DFT results

- intermetallic Ca$_{2}$LaAl$_{9}$ [C2/m], neutral Ca monovacancy ($\mathrm{V_{Ca}}$), 36-atom cell: HSE06 density of states N(E) averaged over approximately E$_{F}$ ± 0.4 eV 0.386 states/eV per atom
- LiRaAgAs$_{2}$ (lithium radium silver arsenide) [I$\bar{4}$m2], Pb replacing As ($\mathrm{Pb_{As}}$), 1 in 10: SOGGA11 density of states N(E) averaged over approximately E$_{F}$ ± 0.4 eV 0.238 states/eV per atom
- TiMoS$_{3}$Te [P3m1]: r2SCAN+D3(BJ) density of states N(E) averaged over approximately E$_{F}$ ± 0.4 eV 0.382 states/eV per atom
- intermetallic Ta$_{2}$Fe$_{3}$Sn [P6$_{3}$/mmc]: mBEEF density of states N(E) averaged over approximately E$_{F}$ ± 0.4 eV 0.834 states/eV per atom, spin polarization P close to the Fermi level 38.28 %, largest local magnetic moment (spin contribution) 2.184 Bohr magnetons